Calculated properties

Q: What does Boltzmann transport at a constant relaxation time (r2SCAN's bands fitted to HSE06's, with spin-orbit coupling) give for Y₂TeSe₂ (No. 71) (temperature: 300, bands: hse06, doping: 19)?
A: The Seebeck coefficient at 300 K and an electron concentration of 10¹⁹ cm⁻³ in the constant relaxation time approximation is -245 μV/K, the electron conductivity effective mass at 300 K and a carrier concentration of 10¹⁹ cm⁻³ is 0.38 m₀, the Nv*K* (n-type, 10¹⁹ cm⁻³, 300 K) is 2.2, the peak thermoelectric power factor (PF) for electrons at 300 K with a constant relaxation time of 10 fs is 14.3 μW/(cm K²), the doping-optimised n-type power factor along the most favourable axis at 300 K for a 10 fs scattering time is 15.5 μW/(cm K²) and the n-type PF_best/PF_worst at 300 K and the optimal doping for the best axis is 1.3.